{"compound": "first intermediate in the aqueous cleavage of the Si-Si bond of SiH2(OH)-Si(SiH3)2GeH3 (a cluster model of SiGe) by HF2⁻", "system": "3 further explicit waters, etchant at 1 mol/L, associative path; at this point: adduct", "method": "ωB97M-V/SMD//B3LYP-D4", "bond order (Wiberg) of the new Si–F linkage": 0.35}